Formula & Space group & Method & Remark & net magnetic moment μ [Bohr magnetons per atom] \\
\hline
CaLaMnNbO$_6$ & Pc & r2SCAN+U & - & 0.00 \\
Ba$_5$Sb$_2$O$_2$ & P4/mmm & r2SCAN+rVV10 & - & 0.00 \\
Ca2LaAgF8 & P4/mmm & r²SCAN & - & 0.00 \\
Bi2Ge3S6 & R3m & r2SCAN+rVV10 & - & 0.00 \\
Cu$_2$GeTe$_2$S & Cmc2$_1$ & r²SCAN & - & 0.00 \\
YNi$_2$Al$_3$ & P6/mmm & r²SCAN & - & 0.00 \\
Sr$_2$ZnSi$_3$ & Imm2 & r²SCAN & - & 0.00 \\
silver aluminum oxide & P6$_3$/mmc & r2SCAN0 & - & 0.00 \\
BiP5 & P21/m & r²SCAN & - & 0.00 \\
Sc$_4$SbTe$_3$ & I4/mmm & r2SCAN+D4 & - & 0.00 \\
Mg$_2$InSbO$_6$ & R3 & r²SCAN & - & 0.00 \\
TbB2 & P6/mmm & r²SCAN & 4f moments left out & 0.00 \\